Simulation summary

Y2AlGaO6 in R-3 by SCAN (remark: doubtful: it includes the strain energy of another functional's geometry) => mixing energy relative to YAlO3 and YGaO3 in the R-3c structure 3.095 meV/atom